Simulation summary

MACE-MPA-0 (machine-learned potential) gives orthorhombic Zn3SSeTe [Imm2] an E_f of -0.63 eV/atom.
LDA (VWN) gives TiCoNiSi6 [P3m1] (+2% uniaxial strain along [11-20]) an electronic density of states near the Fermi level (within about 0.2 eV) of 0.274 states/eV per atom.
SevenNet-l3i5 (machine-learned potential) gives Ag2GaAlO4 [P-3m1] a cell volume per atom of 12.0 A^3/atom.
vdW-DF-C09 gives tetragonal AgO4I [I-42m] ((001) in-plane biaxial strain of -1%) a calculated energy gap of 0.00 eV. In the lab, unstrained AgO4I (I41/a) shows an optical gap of 1.69 eV (powder, direct, UV-vis diffuse reflectance).